Formula  Space group  Case  Functional  Remark  Result
La2RuLi3  R-3m  on the lattice of La2RuZn3  DFT (r2SCAN)  -  average nearest-neighbour interatomic distance 2.878 Å; average distance from the Li site to its 6 nearest neighbors 2.744 Å
Y3ScS6  Cm  -  rVV10  -  bulk modulus B0 39 GPa
V4TiC4  I4/m  -  hybrid DFT (HSE06)  without LO-TO splitting  highest Γ-point phonon frequency 781 cm⁻¹
BaRuZnGe2  I-4m2  -  revTPSS  -  volume 21.1 Å^3/atom